formula & space group & case & theory & calculated lowest direct band-gap energy E$_{dir}$ [eV] \\
\hline
(110) CuSbTe surface & Pnma, no. 62 & t$_{film}$ = 8.2 Å & HSEsol & 1.228 \\